According to r2SCAN+rVV10, RbNa2PSe4 (space group P-421c) has a nearest-neighbour bond length d(P–Se) of 2.22 Å, a nearest-neighbour bond length d(Na–Se) of 2.93 Å and a nearest-neighbour bond length d(Rb–Se) of 3.45 Å.
At the r2SCAN+rVV10 level, Fr4AuCl3 (space group Cmmm) shows a nearest-neighbour bond length d(Fr–Cl) of 3.51 Å and a nearest-neighbour bond length d(Fr–Au) of 3.59 Å.
At the r2SCAN+rVV10 level, C3H7N3O4S (space group P21/c) shows a nearest-neighbour bond length d(H–N) of 1.01 Å, a nearest-neighbour bond length d(C–H) of 1.08 Å, a nearest-neighbour bond length d(C–N) of 1.32 Å, a nearest-neighbour bond length d(O–N) of 1.40 Å and a nearest-neighbour bond length d(O–S) of 1.45 Å.
At the r2SCAN+U level, RaCrF4 (space group I4/mcm) shows a nearest-neighbour bond length d(Cr–F) of 1.96 Å and a nearest-neighbour bond length d(Ra–F) of 2.75 Å.